Calculated properties

With r2SCAN meta-GGA, we obtain for CsK3Au2Bi2 in Pm a ΔH_f of -0.52 eV atom⁻¹.

Calculations on ordered Cu2ZnGeSe2.5S1.5 in P1, #1 with AM05 (remark: doubtful: it includes the strain energy of another functional's geometry) yield a ΔH_f of -0.36 eV atom⁻¹.

Calculations on BiSb3Te6 in R3m with rVV10 yield a ΔH_f of -0.15 eV atom⁻¹.

Calculations on BaAs in P-6m2, #187 with DFT (PBEsol) yield a ΔH_f of -1.01 eV atom⁻¹.

With PET-OMat-S (machine-learned potential), we obtain for ordered ZrPtGe0.5Si0.5 in R3m, #160 a ΔH_f of -1.02 eV atom⁻¹.

Calculations on LiZrPtIn in F-43m, #216 with r2SCAN meta-GGA yield a ΔH_f of -0.89 eV atom⁻¹.

With r2SCAN-L, we obtain for Ag2ScGaSSe3 in P1 a ΔH_f of -0.82 eV atom⁻¹.

Calculations on HfZr4Zn3 in P4/mmm with r2SCAN-L (remark: doubtful: it relaxed to a cell whose proportions differ from the given one's by over 8%) yield a ΔH_f of -0.21 eV atom⁻¹.

With PET-MAD-S 1.6 (machine-learned potential), we obtain for BaCu2SiS3Se in P1, #1 a ΔH_f of -1.05 eV atom⁻¹.

With HSE06 hybrid DFT, we obtain for K2CoO2F in P-3m1, #164 a ΔH_f of -1.69 eV atom⁻¹.

Calculations on MgZr2In in Fm-3m, #225 with r2SCAN meta-GGA yield a ΔH_f of -0.16 eV atom⁻¹.

With r2SCAN+rVV10, we obtain for PbMnBr2I2 in C2/m, #12 a ΔH_f of -1.17 eV atom⁻¹.